Au(111) (clean surface), surface Au atom (bonded to 9 Au; level with the surface's top heavy atom; one of 16 alike); r2SCAN+rVV10 (remark: the real surface's full reconstruction is left out); minimum bond distance r_min(Au–Au) 2.90 Å; maximum Au–Au bond length 2.92 Å